Calculated properties

Crystal; Space group; Case; observed; Functional; Remark; Result
orthorhombic ScNiRh2B2; #66; -; -; optB88-vdW; -; formation energy from the elements -0.58 eV atom⁻¹
cubic Ni; #223; -; Ni (fcc, Fm-3m): saturation moment per atom 0.61 μB (0 K); WC; -; net magnetic moment μ 0.59 μ_B/atom
orthorhombic ordered AlAs0.25Sb0.75; #25; -; -; r²SCAN; -; "lowest zone-center optical phonon frequency (negative if imaginary) 66.19 cm⁻¹; lattice thermal conductivity at 300 K, averaged over x, y and z 40.97 W/(m K); isotopically pure lattice thermal conductivity κ_pure at 300 K, averaged over x, y and z 42.29 W/(m K)"
rhombohedral SrI2; #166; -; -; HSE06+D3; -; computed lowest direct bandgap 4.978 eV
B19 WIr; Pmma; -2.25% biaxial strain in the (010) plane, other dimensions held; -; HSE; without LO-TO splitting; highest optical phonon frequency at Γ 218 cm⁻¹
orthorhombic Cs2K2H3Br; #47; -; -; DFT-LDA; -; electron effective mass 0.77 m_e
trigonal LaAl2C2; #164; -; -; PET-MAD-S 1.6 (machine-learned potential); -; lowest zone-center optical phonon frequency (negative if imaginary) 165.8 cm⁻¹
orthorhombic ordered ZrAl0.5In0.5; #47; -; -; r²SCAN; -; "density 6.530 g/cm³; mean nearest-neighbour (NN) spacing 3.033 angstrom; lattice parameter a 3.094 angstrom; lattice constant b 4.315 angstrom; unit-cell parameter c 6.177 angstrom; average distance from the Al site to its 12 nearest neighbors 3.063 angstrom"